Sc6C2NSe3 [C2/m] by r2SCAN → electric field gradient Vzz at C 0.15 ×10²¹ V/m², quadrupole asymmetry parameter for carbon 0.02, electric field gradient Vzz at N 0.02 ×10²¹ V/m²
Ag8SiTe6 [Pmn2_1] by r²SCAN+rVV10 → electric field gradient Vzz at Si 0.41 ×10²¹ V/m², quadrupole asymmetry parameter for silicon 0.88
BaCuPuO5 [C2/c] by r²SCAN+U → electric field gradient Vzz at Ba 18.9 ×10²¹ V/m², quadrupole asymmetry parameter for barium 0.22, absolute value of the nuclear quadrupole coupling constant of barium 108 MHz, highest-frequency Ba NQR line 54.4 MHz, electric field gradient Vzz at Cu -13.6 ×10²¹ V/m², quadrupole asymmetry parameter for copper 0.02
Ag3Zn4In [Pmma] by r2SCAN → electric field gradient Vzz at In 2.31 ×10²¹ V/m², quadrupole asymmetry parameter for indium 0.85, absolute value of the nuclear quadrupole coupling constant of indium 43.0 MHz, highest-frequency In NQR line 6.73 MHz
AgCuAl2O4 [P-6m2] by r2SCAN → electric field gradient Vzz at Ag -16.9 ×10²¹ V/m², quadrupole asymmetry parameter for silver 0.00, electric field gradient Vzz at Cu -7.60 ×10²¹ V/m², quadrupole asymmetry parameter for copper 0.00, absolute value of the nuclear quadrupole coupling constant of copper 40.4 MHz, highest-frequency Cu NQR line 20.2 MHz
Li5PaS5 [C2/m] by r2SCAN → electric field gradient Vzz at Pa 13.8 ×10²¹ V/m², quadrupole asymmetry parameter for protactinium 0.25
K3AgCu2F9 [P-1] by r²SCAN+U → electric field gradient Vzz at Ag -15.2 ×10²¹ V/m², quadrupole asymmetry parameter for silver 0.15, electric field gradient Vzz at Cu 25.3 ×10²¹ V/m², quadrupole asymmetry parameter for copper 0.56, absolute value of the nuclear quadrupole coupling constant of copper 135 MHz, highest-frequency Cu NQR line 70.8 MHz
CaZn4 [Cmcm] by r2SCAN → electric field gradient Vzz at Ca -0.77 ×10²¹ V/m², quadrupole asymmetry parameter for calcium 0.11, absolute value of the nuclear quadrupole coupling constant of calcium 0.758 MHz, highest-frequency Ca NQR line 0.162 MHz
Zr6NS [R32] by r2SCAN → electric field gradient Vzz at N -0.27 ×10²¹ V/m², quadrupole asymmetry parameter for nitrogen 0.00, absolute value of the nuclear quadrupole coupling constant of nitrogen 0.135 MHz, highest-frequency N NQR line 0.101 MHz, electric field gradient Vzz at S -0.48 ×10²¹ V/m², quadrupole asymmetry parameter for sulfur 0.00
Cs2SrU2O7 [I4/mmm] by r²SCAN+U → electric field gradient Vzz at Cs 3.21 ×10²¹ V/m², quadrupole asymmetry parameter for cesium 0.00, absolute value of the nuclear quadrupole coupling constant of cesium 0.266 MHz, highest-frequency Cs NQR line 0.057 MHz, electric field gradient Vzz at Sr -0.57 ×10²¹ V/m², quadrupole asymmetry parameter for strontium 0.01
Cu2FeSiSe4 [I-42m] by r2SCAN → electric field gradient Vzz at Cu -1.09 ×10²¹ V/m², quadrupole asymmetry parameter for copper 0.06, absolute value of the nuclear quadrupole coupling constant of copper 5.81 MHz, highest-frequency Cu NQR line 2.91 MHz, electric field gradient Vzz at Fe -11.3 ×10²¹ V/m², quadrupole asymmetry parameter for iron 0.03
RbAg2BiCl6 [R3] by r²SCAN+rVV10 → electric field gradient Vzz at Rb 2.65 ×10²¹ V/m², quadrupole asymmetry parameter for rubidium 0.00, absolute value of the nuclear quadrupole coupling constant of rubidium 8.57 MHz, highest-frequency Rb NQR line 4.28 MHz, electric field gradient Vzz at Bi -4.12 ×10²¹ V/m², quadrupole asymmetry parameter for bismuth 0.00
MgZr3P4 [P2/c] by r2SCAN → electric field gradient Vzz at Mg -0.19 ×10²¹ V/m², quadrupole asymmetry parameter for magnesium 0.09, absolute value of the nuclear quadrupole coupling constant of magnesium 0.933 MHz, highest-frequency Mg NQR line 0.279 MHz
LaYAu2 [P4/mmm] by r2SCAN → electric field gradient Vzz at La 5.74 ×10²¹ V/m², quadrupole asymmetry parameter for lanthanum 0.00, absolute value of the nuclear quadrupole coupling constant of lanthanum 28.6 MHz, highest-frequency La NQR line 6.13 MHz, electric field gradient Vzz at Y -2.46 ×10²¹ V/m², quadrupole asymmetry parameter for yttrium 0.00
La6Ga2ON [Fm-3m] by r²SCAN+rVV10 → electric field gradient Vzz at N 0.00 ×10²¹ V/m²
MnPt2Ag [P4/mmm] by r2SCAN → electric field gradient Vzz at Mn -2.21 ×10²¹ V/m², quadrupole asymmetry parameter for manganese 0.15, absolute value of the nuclear quadrupole coupling constant of manganese 17.6 MHz, highest-frequency Mn NQR line 5.26 MHz, electric field gradient Vzz at Ag -3.11 ×10²¹ V/m², quadrupole asymmetry parameter for silver 0.22
Sr2PtZn3Sn4 [P-4m2] by r2SCAN → electric field gradient Vzz at Sr -1.30 ×10²¹ V/m², quadrupole asymmetry parameter for strontium 0.01, absolute value of the nuclear quadrupole coupling constant of strontium 9.62 MHz, highest-frequency Sr NQR line 1.60 MHz
Cs3KTl2Br6 [C2/m] by r²SCAN+rVV10 → electric field gradient Vzz at K 0.61 ×10²¹ V/m², quadrupole asymmetry parameter for potassium 0.16, absolute value of the nuclear quadrupole coupling constant of potassium 0.891 MHz, highest-frequency K NQR line 0.447 MHz, electric field gradient Vzz at Tl 2.70 ×10²¹ V/m², quadrupole asymmetry parameter for thallium 0.12
BaPd2GaSn [P4/nmm] by r2SCAN → electric field gradient Vzz at Ba 1.43 ×10²¹ V/m², quadrupole asymmetry parameter for barium 0.00, absolute value of the nuclear quadrupole coupling constant of barium 8.18 MHz, highest-frequency Ba NQR line 4.09 MHz, electric field gradient Vzz at Ga -3.39 ×10²¹ V/m², quadrupole asymmetry parameter for gallium 0.00
La2IrPd [P2_1/m] by r2SCAN → electric field gradient Vzz at Pd 6.65 ×10²¹ V/m², quadrupole asymmetry parameter for palladium 0.08, absolute value of the nuclear quadrupole coupling constant of palladium 106 MHz, highest-frequency Pd NQR line 31.8 MHz
KCr2SnO8 [P1] by r²SCAN+U → electric field gradient Vzz at K -0.55 ×10²¹ V/m², quadrupole asymmetry parameter for potassium 0.47, absolute value of the nuclear quadrupole coupling constant of potassium 0.795 MHz, highest-frequency K NQR line 0.412 MHz, electric field gradient Vzz at Sn 2.67 ×10²¹ V/m², quadrupole asymmetry parameter for tin 0.67
Hf3TiPd12 [P4/mmm] by r2SCAN → electric field gradient Vzz at Ti 1.96 ×10²¹ V/m², quadrupole asymmetry parameter for titanium 0.00, absolute value of the nuclear quadrupole coupling constant of titanium 11.7 MHz, highest-frequency Ti NQR line 2.51 MHz
C13H8ClNO4 [Cc] by r²SCAN+rVV10 → electric field gradient Vzz at N -2.17 ×10²¹ V/m², quadrupole asymmetry parameter for nitrogen 0.16, absolute value of the nuclear quadrupole coupling constant of nitrogen 1.07 MHz, highest-frequency N NQR line 0.849 MHz, electric field gradient Vzz at Cl 35.2 ×10²¹ V/m², quadrupole asymmetry parameter for chlorine 0.16
KTlBeBr4 [P2_1/m] by r²SCAN+rVV10 → electric field gradient Vzz at K -1.19 ×10²¹ V/m², quadrupole asymmetry parameter for potassium 0.64, absolute value of the nuclear quadrupole coupling constant of potassium 1.74 MHz, highest-frequency K NQR line 0.926 MHz, electric field gradient Vzz at Tl 1.93 ×10²¹ V/m², quadrupole asymmetry parameter for thallium 0.26
Pd2PtSn [P4/mmm] by r2SCAN → electric field gradient Vzz at Pd -7.98 ×10²¹ V/m², quadrupole asymmetry parameter for palladium 0.02, absolute value of the nuclear quadrupole coupling constant of palladium 127 MHz, highest-frequency Pd NQR line 38.2 MHz, electric field gradient Vzz at Sn 0.66 ×10²¹ V/m², quadrupole asymmetry parameter for tin 0.00
ScNi4Si [Cmmm] by r2SCAN → electric field gradient Vzz at Sc 4.59 ×10²¹ V/m², quadrupole asymmetry parameter for scandium 0.24, absolute value of the nuclear quadrupole coupling constant of scandium 24.4 MHz, highest-frequency Sc NQR line 5.20 MHz, electric field gradient Vzz at Si 3.40 ×10²¹ V/m², quadrupole asymmetry parameter for silicon 0.58
Ca2SnVO6 [P2_1/c] by r²SCAN+U → electric field gradient Vzz at V 6.57 ×10²¹ V/m², quadrupole asymmetry parameter for vanadium 0.16, absolute value of the nuclear quadrupole coupling constant of vanadium 8.26 MHz, highest-frequency V NQR line 1.77 MHz
SrRhPtSn2 [P4/nmm] by r2SCAN → electric field gradient Vzz at Sr 1.24 ×10²¹ V/m², quadrupole asymmetry parameter for strontium 0.00, absolute value of the nuclear quadrupole coupling constant of strontium 9.14 MHz, highest-frequency Sr NQR line 1.52 MHz
Hf5Ge3B [P6_3/mcm] by r2SCAN → electric field gradient Vzz at Ge 7.25 ×10²¹ V/m², quadrupole asymmetry parameter for germanium 0.95, absolute value of the nuclear quadrupole coupling constant of germanium 34.4 MHz, highest-frequency Ge NQR line 5.28 MHz, electric field gradient Vzz at B 0.73 ×10²¹ V/m², quadrupole asymmetry parameter for boron 0.00
Y3Co8 [Im-3m] by r2SCAN → electric field gradient Vzz at Y 6.63 ×10²¹ V/m², quadrupole asymmetry parameter for yttrium 0.00
Ti2GaB2 [Cmmm] by r2SCAN → electric field gradient Vzz at Ti -1.17 ×10²¹ V/m², quadrupole asymmetry parameter for titanium 0.09, absolute value of the nuclear quadrupole coupling constant of titanium 6.98 MHz, highest-frequency Ti NQR line 1.49 MHz, electric field gradient Vzz at Ga 1.29 ×10²¹ V/m², quadrupole asymmetry parameter for gallium 0.82
La3Pd4In2 [C2/m] by r2SCAN → electric field gradient Vzz at In 13.0 ×10²¹ V/m², quadrupole asymmetry parameter for indium 0.10, absolute value of the nuclear quadrupole coupling constant of indium 243 MHz, highest-frequency In NQR line 40.5 MHz